Simulation summary

Crystal  Space group  Case  Functional  Volume [Å³/atom]
FeHgO  C2/m  no spin  r2SCAN  16.7